Calculated properties

- MoN (Pm-3m), C substitutional on N, 1 out of 12: PBEsol+D3(BJ)-ATM density of states N(E) averaged over approximately E_F ± 0.4 eV 0.371 states/eV per atom
- TiMoCN (P63mc), neutral Mo-on-Ti antisite, 32-atom cell, from the pure elements: HSE06 hybrid DFT (remark: doubtful: it includes the strain energy of another functional's geometry) ΔE_f 1.24 eV
- YAg5 (F-43m), In substitutional on Ag (6-fold site), 1 out of 20: MS1 density of states N(E) averaged over approximately E_F ± 0.4 eV 0.449 states/eV per atom
- MgIn2SnAs4 (I-42m), Zn substitutional on Mg, 1 out of 4: r2SCAN meta-GGA lattice parameter along the a axis 6.074 Å, lattice constant c 12.04 Å, mean dopant-site bond length (CN = 4) 2.506 Å, ΔV_atom/V_atom -1.062 %